Computed values

HSE06+D3 predicts that MgO (space group Fm-3m) has an electronic contribution to the dielectric constant of 2.95. Measurements on MgO (Fm-3m) find an electronic permittivity of 2.964 (cubic).
revPBE gives Ba5Nb4O15 (space group P-3m1) an electronic contribution to the dielectric constant of 4.92.
r2SCAN with independent particles and r2SCAN's gap gives cubic Mg2Sn (based on the r2SCAN crystal structure) an electronic contribution to the dielectric constant of 15.6. Experiment gives Mg2Sn (Fm-3m) an electronic permittivity of 15.5.
HSE predicts that lawrencite (Cl2Fe) has an electronic contribution to the dielectric constant of 2.94.
GGA-PBEsol predicts that Ag6Mo10O33 (space group P-1) (remark: it relaxed far from the starting structure) has an electronic contribution to the dielectric constant of 5.61.
PBEsol+U predicts that NiO4W (space group P2/c) (remark: on the crystal relaxed again in that, with a U of 6.2 eV on Ni and 6.2 eV on W) has an electronic contribution to the dielectric constant of 5.44.
HSE06+D3 gives orthorhombic LaGaO3 (space group Pnma) an electronic contribution to the dielectric constant of 4.35.
r2SCANh predicts that Ba3O13V4 (space group C2/c) has an electronic contribution to the dielectric constant of 3.20.